PET-OMAD-S (machine-learned potential) predicts that BeZnSeTe [I-4m2] has a volume of 22.2 Å³ per atom. hybrid DFT (HSE06) predicts that SrMgPd2Cd [I-4m2] has a volume of 22.7 Å³ per atom.